[r2SCAN] PdTaO4 in Cmmm: calculated band-gap energy = 0.66 eV
[HSE06] BeSnN2 in Pna21: calculated band-gap energy = 2.57 eV